r²SCAN gives Al_i in amorphous Zr₆₁Ni₃₉ (optimized from starting points in the largest free-volume pockets, avg. over sites) (remark: a learned potential made the glass) a Bader partial charge of aluminum at rest, not at the saddle point of 0.18 e, a Bader volume of Al at its equilibrium site of 15.1 Å³, an Al magnetic moment at the energy minimum of 0.0 Bohr magnetons and a separation of the aluminum atom from its closest neighbor in the relaxed state of 2.47 Å.
r²SCAN gives an arsenic–aluminum divacancy (V_As–V_Al) in zinc-blende AlAs (net charge -2 e) (remark: the vacancy's electrons may be shared out unevenly) an Al Bader charge (mean of 3 atoms, 2.9 Å from defect centre) of 1.47 e, an As Bader charge (mean of 3 atoms, 2.9 Å from defect centre) of -1.81 e, an As Bader charge (mean of 6 atoms, 4.1 Å from defect centre) of -1.95 e and an Al Bader charge (mean of 6 atoms, 4.1 Å from defect centre) of 1.96 e.